First-principles data

At the DFT-PBEsol level, Al8Pt2Rh3Ir3 (Fmm2, no. 42) (Fmm2 order with 71% unlike pairs) shows an average volume per atom of 13.5 Å³/atom.

According to DFT-PBEsol, Co3PuC (Pm-3m, no. 221) has an elastic modulus C44 of 6.15 GPa, a maximum spin magnetic moment on a single atom of 4.287 μ_B and a polycrystalline Poisson's ratio ν (Hill average) of 0.462.

At the DFT-PBEsol level, Y6As5S (C2/m, no. 12) (+3% biaxial strain in the (001) plane) shows an average volume per atom of 24.0 Å³/atom.

According to DFT-PBEsol, Rh5Al3 (Cmmm) (-1% biaxial strain in the (010) plane) has an average volume per atom of 13.3 Å³/atom.

According to DFT-r2SCAN, HfCo2NiO6 (R3, no. 146) (+1.6% biaxial strain in the (0001) plane) has a maximum spin magnetic moment on a single atom of 2.796 μ_B, a strain energy of 5.548 meV atom⁻¹ and an average in-plane stress (tensile positive) of 5.489 GPa.

At the DFT (LDA) level, ordered MoS0.5Se1.5 (P-1, no. 2) (remark: doubtful: it includes the strain energy of another functional's geometry) shows an E − E(Pm ordering) of -0.369 meV atom⁻¹.

At the DFT-HSE06 level, Zr3Si (Pm-3m, no. 221) shows an electronic DOS in a window of about ±0.4 eV centered on the Fermi energy of 0.792 states/eV per atom.

At the DFT (LDA) level, Pd8TaZr (Cmmm, no. 65) shows an electronic DOS in a window of about ±0.2 eV centered on the Fermi energy of 0.993 states/eV per atom.

At the DFT-PBEsol level, Os3Pd4 (C2/m) shows a formation energy from the elements of 0.18 eV per atom.

According to WC, B2 PdMn (+2.4% biaxial strain in the (001) plane, other dimensions held) (remark: not the ground state) has a magnetic moment of 2.21 μB per atom.

At the DFT-PBEsol level, Ba2MnNiAs2N (P1) (spins up-up-down) shows an average volume per atom of 20.3 Å³/atom.

According to DFT-PBEsol, VLi3Te4 (P-43m, no. 215) has an average volume per atom of 33.8 Å³/atom.